{"formula": "V_O in a-Ga-Zn-O (Ga:Zn = 1:5)", "case": "structure 6, 150 atoms per cell", "xc": "r²SCAN", "remark": "a learned potential made the glass; not checked against measurements; the RPA puts such levels lower in energy", "thermodynamic (+2/0) level measured downwards from the conduction band minimum, with the site optimized separately for each charge state [eV]": -0.44}